First-principles data

PbGa₂O₄ in Ama2
functional: Kwant, on bands from HSE06 with spin-orbit coupling
remark: or less
J_tunnel at 0.3 V reverse bias: -6 log₁₀ of A/cm²